First-principles data

Al3In2As2Sb3 (R3m), (0001) plane strained biaxially by -4.5% by DFT-r2SCAN (remark: without LO-TO splitting) => highest phonon wavenumber at q = 0 (without LO–TO splitting) 377 cm^-1
TaTl2RbO4 (Cm) by SevenNet-l3i5 (machine-learned potential) (remark: without LO-TO splitting) => highest phonon wavenumber at q = 0 (without LO–TO splitting) 805 cm^-1
Al2AuNb (P4/mmm), ε_biax = +2% in the (100) plane, all other strains zero by DFT-HSE06 (remark: without LO-TO splitting) => highest phonon wavenumber at q = 0 (without LO–TO splitting) 307 cm^-1
SnSrP2O8 (C2/m) by r²SCAN+D3(BJ)-ATM (remark: without LO-TO splitting) => highest phonon wavenumber at q = 0 (without LO–TO splitting) 1206 cm^-1
Bi3Sn4Cs (P4/mmm) by DFT-r2SCAN (remark: without LO-TO splitting) => highest phonon wavenumber at q = 0 (without LO–TO splitting) 153 cm^-1
BaCuAs (P-6m2), on the lattice of BaPdAs by DFT-PBEsol (remark: without LO-TO splitting) => highest phonon wavenumber at q = 0 (without LO–TO splitting) 171 cm^-1
HfPdGa (P-6m2) by DFT-PBEsol (remark: without LO-TO splitting) => highest phonon wavenumber at q = 0 (without LO–TO splitting) 233 cm^-1
InPd9Sb2 (P-3m1) by DFT-r2SCAN (remark: without LO-TO splitting) => highest phonon wavenumber at q = 0 (without LO–TO splitting) 196 cm^-1
FeSi2 (P4/mmm), -0.8% biaxial strain in the (001) plane by DFT-r2SCAN (remark: without LO-TO splitting) => highest phonon wavenumber at q = 0 (without LO–TO splitting) 559 cm^-1
hexagonal CoMnGe by BEEF-vdW (remark: without LO-TO splitting) => highest phonon wavenumber at q = 0 (without LO–TO splitting) 293 cm^-1
ordered K0.75Na0.25Cl (Cmmm) by DFT-r2SCAN (remark: without LO-TO splitting) => highest phonon wavenumber at q = 0 (without LO–TO splitting) 182 cm^-1
SrPbMgO2ICl (Cm), on the lattice of SrPbCdO2ICl by DFT-r2SCAN (remark: without LO-TO splitting) => highest phonon wavenumber at q = 0 (without LO–TO splitting) 571 cm^-1
plumbous oxide (Pnma), (100) plane strained biaxially by -2% by rVV10 (remark: without LO-TO splitting) => highest phonon wavenumber at q = 0 (without LO–TO splitting) 470 cm^-1
AgZrMg (P4/nmm) by DFT-PBEsol (remark: without LO-TO splitting) => highest phonon wavenumber at q = 0 (without LO–TO splitting) 248 cm^-1
GePb5C2 (P3m1) by DFT (LDA) (remark: without LO-TO splitting) => highest phonon wavenumber at q = 0 (without LO–TO splitting) 672 cm^-1
PtNiF6 (R-3), (10-10) plane strained biaxially by -1.5% by DFT-PBEsol (remark: without LO-TO splitting) => highest phonon wavenumber at q = 0 (without LO–TO splitting) 565 cm^-1